First-principles data

| Compound | Space group | Case | Theory | Remark | Substitution energy [eV] |
|---|---|---|---|---|---|
| AlGa2O6Sc | R3, rhombohedral | Sn(Ga) defect (site 2 of 2), 1/8 substitution | DFT-r2SCAN | doubtful: it includes the strain energy of another functional's geometry | 3.41 |
| Ge2NbSi2Ti3 | Pm, monoclinic | Cu(Si) defect (site 1 of 2), 1/8 substitution | PET-OMat-S (machine-learned potential) | - | 0.66 |
| Sb4SeTe5 | C2/m, monoclinic | Zn(Sb) defect (next to 3 Se and 3 Te), 1/12 substitution | MACE-MPA-0+D3(BJ) (machine-learned potential) | - | 0.05 |
| COTi2 | R-3m, rhombohedral | F(O) defect, 1/7 substitution | SevenNet-l3i5 (machine-learned potential) | - | 0.99 |
| calcite-type GaBO3 | - | Zn substituting for B, substituted fraction x = 1/8 | SevenNet-l3i5 (machine-learned potential) | - | 5.63 |
| BiLiO6Pb2 | R3, rhombohedral | Zr(Pb) defect (site 2 of 2), 1/6 substitution | DFT-PBEsol | - | -7.51 |
| MoSe4W | P-6m2, hexagonal | vanadium on the Mo site, -1.2% (0001) epitaxial strain, dopant fraction 1/4 | PET-OMat-S+D3(BJ) (machine-learned potential) | - | -0.14 |
| hexagonal Laves phase Al2Hf | - | Ta(Hf) defect, 1/12 substitution | SCAN | doubtful: it includes the strain energy of another functional's geometry | 0.76 |
| Mo2Zr Laves phase | - | Ni(Mo) defect, 1/16 substitution | PET-OMat-S (machine-learned potential) | - | -0.08 |
| Hf3Sb | P63/mmc, hexagonal | Ga(Sb) defect, 1/6 substitution | MACE-MPA-0 (machine-learned potential) | - | 0.09 |
| WMoSTe3 | P3m1 | Al substituting for Mo, 1 in 4 | rev-vdW-DF2 | - | 1.95 |
| As4Ga3In | Cm, monoclinic | P(As) defect (site 1 of 8), 1/24 substitution | DFT-r2SCAN | doubtful: it includes the strain energy of another functional's geometry | -0.02 |
| ScLiSn | F-43m | Pb substituting for Li, 1 in 8 | revPBE | doubtful: it includes the strain energy of another functional's geometry | 1.26 |
| NbSe2Te2W | P3m1, trigonal | vanadium on the W site, 1/4 substitution | MACE-MPA-0 (machine-learned potential) | doubtful: it includes the strain energy of another functional's geometry | -0.31 |
| CdTe2Zn | P3m1, trigonal | Hg(Cd) defect (site 3 of 3), 1/12 substitution | PBE+D3 | doubtful: it includes the strain energy of another functional's geometry | 0.68 |
| Co4SiGe3 | R3 | Sb substituting for Si, 1 in 4 | PET-MAD-S 1.6 (machine-learned potential) | - | 2.16 |